formula & case & method & remark & d_TS(H–S) of the bond formed in the reaction [Å] & d_TS(O–H) of the bond cleaved in the reaction [Å] & d_TS(S–Al) of the bond cleaved in the reaction [Å] & lower bound on the imaginary frequency of the transition state [cm-1] & zero-point energy (ZPE) correction to the activation barrier [eV] \\
\hline
amorphous Al2O3 with 7.2 OH per nm² & reaction C6H5S* + H* → PhSH at a full inhibitor layer of benzenethiol (bound by PhSH + OH* → C6H5S* + H2O; 2.7 per nm²), 1.11 nm² cell & r²SCAN+rVV10 & one patch of a glass that a learned potential made; the reference surface relaxed to a lower form; the slab has a lower form & 1.61 & 1.28 & 2.73 & 891 & -0.15 \\